DFT results

hexagonal CdSe(10-10) covered by IrO2(101)
functional: r2SCAN+rVV10 with HSE06 band edges
remark: this method failed a lab check: a barrier's change between two metals on one substrate
Schottky barrier to the conduction band: 0.652 eV
Schottky barrier to the valence band: 0.805 eV